DFT results

When Li replacing Zn in ordered Mg₀.₂₅Zn₀.₇₅Se (space group P4̄3m) (alloy with ordered site occupancies) is calculated with DFT-r2SCAN, the Bader charge of the Li atom in charge state -1 is 0.88 e.